DFT results

scalar-relativistic LDA predicts that an isolated Co⁰–Ru⁰ atom pair (pair energy minus the sum of the isolated-atom energies, lowest state found) (remark: not checked against measurements) has a pair potential V(r) at r = 0.7 Å of 535.4 eV, a pair potential V(r) at r = 0.8 Å of 299.5 eV, a pair potential V(r) at r = 0.9 Å of 173.0 eV, a pair potential V(r) at r = 1 Å of 100.8 eV, a pair potential V(r) at r = 1.1 Å of 57.79 eV and a pair potential V(r) at r = 1.2 Å of 31.90 eV.

scalar-relativistic CCSD(T) gives an isolated O⁰–Cr⁰ atom pair (pair energy minus the sum of the isolated-atom energies, lowest state found) (remark: not checked against measurements) a pair potential V(r) at r = 0.9 Å of 35.38 eV, a pair potential V(r) at r = 1 Å of 19.12 eV, a pair potential V(r) at r = 1.1 Å of 8.764 eV, a pair potential V(r) at r = 1.2 Å of 2.507 eV, a pair potential V(r) at r = 1.3 Å of -1.098 eV and a pair potential V(r) at r = 1.4 Å of -3.083 eV.

scalar-relativistic LDA gives a homonuclear pair of neutral sulfur atoms in isolation (pair energy minus the sum of the isolated-atom energies, lowest state found) (remark: not checked against measurements) a pair potential V(r) at r = 0.45 Å of 865.6 eV, a pair potential V(r) at r = 0.5 Å of 640.7 eV, a pair potential V(r) at r = 0.6 Å of 376.2 eV, a pair potential V(r) at r = 0.7 Å of 238.2 eV, a pair potential V(r) at r = 0.8 Å of 158.8 eV and a pair potential V(r) at r = 0.9 Å of 105.4 eV.

scalar-relativistic CCSD(T) gives an isolated Ca⁰–Hg⁰ atom pair (pair energy minus the sum of the isolated-atom energies, lowest state found) (remark: not checked against measurements) a pair potential V(r) at r = 3 Å of 0.201 eV and a pair potential V(r) at r = 3.25 Å of 0.050 eV.

scalar-relativistic LDA predicts that an isolated Ti⁰–Bi⁰ atom pair (pair energy minus the sum of the isolated-atom energies, lowest state found) (remark: not checked against measurements) has a pair potential V(r) at r = 0.3 Å of 10199.6 eV, a pair potential V(r) at r = 0.35 Å of 6822.4 eV, a pair potential V(r) at r = 0.4 Å of 4674.6 eV, a pair potential V(r) at r = 0.45 Å of 3311.3 eV, a pair potential V(r) at r = 0.5 Å of 2416.1 eV and a pair potential V(r) at r = 0.6 Å of 1347.3 eV.

scalar-relativistic LDA predicts that an isolated B⁰–Fe⁰ atom pair (pair energy minus the sum of the isolated-atom energies, lowest state found) (remark: not checked against measurements) has a pair potential V(r) at r = 1.4 Å of -3.278 eV and a pair potential V(r) at r = 1.5 Å of -4.089 eV.

scalar-relativistic r2SCAN gives an isolated Na⁰–Mn⁰ atom pair (pair energy minus the sum of the isolated-atom energies, lowest state found) (remark: not checked against measurements) a pair potential V(r) at r = 1 Å of 55.27 eV, a pair potential V(r) at r = 1.1 Å of 36.07 eV, a pair potential V(r) at r = 1.2 Å of 23.76 eV, a pair potential V(r) at r = 1.3 Å of 15.92 eV, a pair potential V(r) at r = 1.4 Å of 10.93 eV and a pair potential V(r) at r = 1.5 Å of 7.600 eV.

scalar-relativistic ωB97M-V predicts that an isolated Ni⁰–Zr⁰ atom pair (pair energy minus the sum of the isolated-atom energies, lowest state found) (remark: not checked against measurements) has a pair potential V(r) at r = 0.25 Å of 11327.6 eV, a pair potential V(r) at r = 0.3 Å of 7328.1 eV, a pair potential V(r) at r = 0.35 Å of 4888.7 eV, a pair potential V(r) at r = 0.4 Å of 3408.8 eV, a pair potential V(r) at r = 0.45 Å of 2431.9 eV and a pair potential V(r) at r = 0.5 Å of 1772.9 eV.

scalar-relativistic ωB97M-V gives an isolated pair of neutral Ni and Xe atoms (lowest electronic state found, relative to the separate atoms) (remark: not checked against measurements) a pair potential V(r) at r = 0.3 Å of 9212.6 eV, a pair potential V(r) at r = 0.35 Å of 6191.9 eV, a pair potential V(r) at r = 0.4 Å of 4350.3 eV, a pair potential V(r) at r = 0.45 Å of 3092.3 eV, a pair potential V(r) at r = 0.5 Å of 2204.0 eV and a pair potential V(r) at r = 0.6 Å of 1198.1 eV.

scalar-relativistic CCSD(T) gives an isolated H⁰–Zn⁰ atom pair (pair energy minus the sum of the isolated-atom energies, lowest state found) (remark: not checked against measurements) a pair potential V(r) at r = 1.2 Å of 0.517 eV, a pair potential V(r) at r = 1.3 Å of -0.266 eV and a pair potential V(r) at r = 1.4 Å of -0.692 eV.

scalar-relativistic ωB97M-V predicts that an isolated pair of neutral Mg and Cl atoms (lowest electronic state found, relative to the separate atoms) (remark: not checked against measurements) has a pair potential V(r) at r = 0.125 Å of 10370.1 eV, a pair potential V(r) at r = 0.15 Å of 7615.5 eV, a pair potential V(r) at r = 0.2 Å of 4442.8 eV, a pair potential V(r) at r = 0.25 Å of 2791.5 eV, a pair potential V(r) at r = 0.3 Å of 1873.1 eV and a pair potential V(r) at r = 0.35 Å of 1332.1 eV.

scalar-relativistic PBE0 predicts that an isolated Rb⁰–Hg⁰ atom pair (pair energy minus the sum of the isolated-atom energies, lowest state found) (remark: not checked against measurements) has a pair potential V(r) at r = 0.8 Å of 669.1 eV, a pair potential V(r) at r = 0.9 Å of 412.8 eV, a pair potential V(r) at r = 1 Å of 259.6 eV, a pair potential V(r) at r = 1.1 Å of 167.4 eV, a pair potential V(r) at r = 1.2 Å of 110.5 eV and a pair potential V(r) at r = 1.3 Å of 74.34 eV.

scalar-relativistic r2SCAN gives an isolated Ne⁰–Bi⁰ atom pair (pair energy minus the sum of the isolated-atom energies, lowest state found) (remark: not checked against measurements; lacks spin-orbit coupling, which matters here) a pair potential V(r) at r = 2.6 Å of 0.431 eV, a pair potential V(r) at r = 2.8 Å of 0.224 eV, a pair potential V(r) at r = 3 Å of 0.111 eV, a pair potential V(r) at r = 3.25 Å of 0.042 eV and a pair potential V(r) at r = 3.5 Å of 0.012 eV.

scalar-relativistic Hartree-Fock predicts that an isolated Ba⁰–Lu⁰ atom pair (pair energy minus the sum of the isolated-atom energies, lowest state found) (remark: not checked against measurements) has a pair potential V(r) at r = 0.4 Å of 8446.3 eV, a pair potential V(r) at r = 0.45 Å of 5814.6 eV, a pair potential V(r) at r = 0.5 Å of 4137.5 eV, a pair potential V(r) at r = 0.6 Å of 2254.3 eV, a pair potential V(r) at r = 0.7 Å of 1287.3 eV and a pair potential V(r) at r = 0.8 Å of 766.8 eV.

scalar-relativistic Hartree-Fock predicts that an isolated La⁰–Ir⁰ atom pair (pair energy minus the sum of the isolated-atom energies, lowest state found) (remark: not checked against measurements; lacks spin-orbit coupling, which matters here) has a pair potential V(r) at r = 1.8 Å of 3.868 eV and a pair potential V(r) at r = 2 Å of -0.075 eV.

scalar-relativistic Hartree-Fock gives an isolated Y⁰–Ir⁰ atom pair (pair energy minus the sum of the isolated-atom energies, lowest state found) (remark: not checked against measurements; lacks spin-orbit coupling, which matters here) a pair potential V(r) at r = 1.8 Å of 2.758 eV and a pair potential V(r) at r = 2 Å of 0.461 eV.